alpha-tin monosulfide, Co dopant on a Sn site (Co_Sn), 1 in 16
functional: DFT-HSE06
ΔE_sub: -0.02 eV

rhombohedral Ba2LaNbO6 (R-3, #148), Ti dopant on a Nb site (Ti_Nb), 1 in 4
functional: DFT-r2SCAN
ΔE_sub: 1.96 eV

cubic NaBi2 (Fd-3m, #227), Sn dopant on a Bi site (Sn_Bi), 1 in 16
functional: DFT-r2SCAN
remark: doubtful
ΔE_sub: 0.40 eV

AgAlSe2 (P42/m), Cd substituting for Al, 1 in 8
functional: BLYP
remark: doubtful: it includes the strain energy of another functional's geometry
ΔE_sub: 2.70 eV

trigonal Hf2TaS5Te (P3m1, #156), Cl dopant on a S site (Cl_S) (site 4 of 5), 1 in 20
functional: PET-MAD-S 1.6 (machine-learned potential)
remark: doubtful: it includes the strain energy of another functional's geometry
ΔE_sub: -0.19 eV

orthorhombic Cd3Se2Te (Imm2, #44), P dopant on a Se site (P_Se), 1 in 10
functional: DFT-PBEsol
ΔE_sub: 1.89 eV

monoclinic HfPt3Pd4 (C2/m, #12), Mn dopant on a Hf site (Mn_Hf), 1 in 4
functional: DFT-PBEsol
remark: doubtful: it relaxed to a cell whose proportions differ from the given one's by over 8%
ΔE_sub: 3.21 eV

hexagonal gallium telluride, Pt dopant on a Te site (Pt_Te), 1 in 16
functional: DFT-r2SCAN
remark: doubtful: it includes the strain energy of another functional's geometry
ΔE_sub: 1.50 eV

monoclinic CdZnTe2 (C2, #5), In dopant on a Cd site (In_Cd) (site 2 of 3), 1 in 9
functional: BLYP
remark: doubtful: it includes the strain energy of another functional's geometry
ΔE_sub: 0.75 eV

CsMg4P2As (P4/mmm), Te substituting for As, 1 in 4
functional: DFT-r2SCAN
ΔE_sub: 1.28 eV

monoclinic Ga3AlPAs3 (Pc, #7), Sn dopant on an Al site (Sn_Al), 1 in 4
functional: DFT-HSE06
ΔE_sub: 1.53 eV

orthorhombic bismuth selenoiodide (Pnma, #62), Te dopant on an I site (Te_I), 1 in 8
functional: TPSS
remark: doubtful: it includes the strain energy of another functional's geometry
ΔE_sub: 1.49 eV

anti-ThCr2Si2-type La2BiO2, Nb dopant on a La site (Nb_La), 1 in 10
functional: r²SCAN+rVV10
ΔE_sub: 4.05 eV

cubic WFe4Al (F-43m, #216), Sn dopant on an Al site (Sn_Al), 1 in 4
functional: rSCAN
remark: doubtful: it includes the strain energy of another functional's geometry
ΔE_sub: 0.99 eV

chalcopyrite CuGaTe2 (I-42d), Pt substituting for Ga, 1 in 8
functional: SevenNet-0 (machine-learned potential)
ΔE_sub: 0.34 eV

LiSr3IrO6 (R-3c), Ni substituting for Ir, 1 in 4
functional: DFT-r2SCAN
ΔE_sub: 0.08 eV

chalcopyrite CuBSe2 (I-42d), Hf substituting for Cu, 1 in 8
functional: DFT-HSE06
remark: doubtful: it includes the strain energy of another functional's geometry
ΔE_sub: 3.15 eV

triclinic Mo4S2Se3Te3 (P1, #1), I dopant on a Te site (I_Te) (site 2 of 3), 1 in 6
functional: r²SCAN+rVV10+SOC
remark: doubtful: it includes the strain energy of another functional's geometry
ΔE_sub: 0.72 eV

Ba2As (I4/mmm), Sn substituting for As, 1 in 10
functional: PET-OMAD-S (machine-learned potential)
ΔE_sub: 1.05 eV

orthorhombic Sc2InAl3N6 (Pmm2, #25), Hg dopant on an Al site (Hg_Al) (site 3 of 3), 1 in 12
functional: DFT-PBEsol
ΔE_sub: 6.94 eV

Li2SrSnSe4 (I-42m), Cd substituting for Li, 1 in 8
functional: DFT-r2SCAN
ΔE_sub: 2.63 eV

tetragonal TaW2 (I4/mmm, #139), Mo dopant on a W site (Mo_W), 1 in 18
functional: PET-OMat-S (machine-learned potential)
ΔE_sub: -0.10 eV

chalcopyrite magnesium silicon phosphide, Ta dopant on a Mg site (Ta_Mg), 1 in 10
functional: vdW-DF-cx
remark: doubtful: it includes the strain energy of another functional's geometry
ΔE_sub: 2.96 eV

trigonal Cu2In3 (P-3m1, #164), Zn dopant on an In site (Zn_In) (11-fold site), 1 in 18
functional: N12
remark: doubtful: it includes the strain energy of another functional's geometry
ΔE_sub: -0.05 eV

rhombohedral InGa4As3Sb2 (R3m, #160), Ge dopant on a Ga site (Ge_Ga) (next to 3 As and 1 Sb), 1 in 12
functional: DFT-PBEsol
remark: doubtful: it relaxed to a cell whose proportions differ from the given one's by over 8%
ΔE_sub: 1.07 eV

Hf6In2S (Fm-3m), Zn substituting for In, 1 in 8
functional: DFT-PBEsol
ΔE_sub: 0.97 eV

Y2Rh3GaGe4 (P-4m2), Cd substituting for Ga, 1 in 4
functional: r²SCAN+rVV10+SOC
remark: doubtful: it includes the strain energy of another functional's geometry
ΔE_sub: 0.46 eV

orthorhombic vanadium monoselenide (Cmcm, #63), Au dopant on a vanadium site (Au_V), 1 in 16
functional: DFT-PBEsol
ΔE_sub: 1.78 eV

monoclinic GeGa4Se7 (Pc, #7), Cl dopant on a Se site (Cl_Se) (site 2 of 7), 1 in 28
functional: DFT-r2SCAN
remark: doubtful
ΔE_sub: 1.10 eV

stannite-type CZTS, Mo dopant on a Zn site (Mo_Zn), 1 in 5
functional: DFT-HSE06
remark: doubtful: it includes the strain energy of another functional's geometry
ΔE_sub: 2.98 eV

cubic cesium strontium fluoride (Pm-3m, #221), Sc dopant on a Sr site (Sc_Sr), 1 in 8
functional: r²SCAN+D3(BJ)
ΔE_sub: 1.92 eV

tetragonal Cs2ZnSnTe4 (I-42m, #121), Ge dopant on a Sn site (Ge_Sn), 1 in 4
functional: DFT-HSE06
remark: doubtful: it includes the strain energy of another functional's geometry
ΔE_sub: 0.47 eV